formula & space group & functional & result \\
\hline
MgCu₂Se₂ & P4̄m2 & GGA-PBE & a 4.348 Å; unit cell dimension c 5.357 Å; density 5.072 g/cm^3; mean distance to the closest neighbouring atom 2.546 Å \\
VNb2TaO8 & P2/m & GGA-PBE & a 4.836 Å; unit cell dimension c 9.693 Å; density 6.449 g/cm^3; mean distance to the closest neighbouring atom 1.974 Å; β angle of the conventional unit cell 90.04 deg \\